Computed values

| compound | space group | case | functional | remark | isotropic component of the aluminum-27 hyperfine interaction [MHz] | ²⁷Al dipolar hyperfine coupling b (A∥ = a_iso + 2b) [MHz] |
|---|---|---|---|---|---|---|
| α-Al2O3 | R-3c | Hg on Al's site, charge +2, spin 1/2, about C1 symmetry, nucleus: Al with 6 O at 1.84 to 1.99 Å, 1.87 Å from the atom with the most spin | DD-PBE0 on HSE06 geometries | the isotropic part lacks core polarization | -10.8 | 1.03 |
| 2H-AlN | - | Zr_Al-Mg_Al, charge -1, spin 1/2, about Cs symmetry, nucleus: Al with 4 N at 1.84 to 1.90 Å, 3.25 Å from the atom with the most spin, mean of 2 alike | DD-PBE0 on HSE06 geometries | the isotropic part lacks core polarization | 14.5 | 1.19 |
| monoclinic ZrO2 | P21/c | N_O-Al_Zr, charge +3, spin 1/2, on the O site with 3 Zr at a mean 2.09 Å, about C1 symmetry, nucleus: Al with 4 O at 1.81 to 1.89 Å and 1 N at 1.92 Å, part of the defect, 1.92 Å from the atom with the most spin | DD-PBE0 on HSE06 geometries | the isotropic part lacks core polarization | 19.0 | 3.99 |
| monoclinic HfO2 | P21/c | Cu_i-Al_Hf, charge -1, spin 1/2, about C1 symmetry, nucleus: Al with 5 O at 1.84 to 2.00 Å and 1 Cu at 2.53 Å, part of the defect, 2.53 Å from the atom with the most spin | r2SCAN on HSE06 geometries | this charge is never the stable one; the isotropic part lacks core polarization | -1.54 | 0.22 |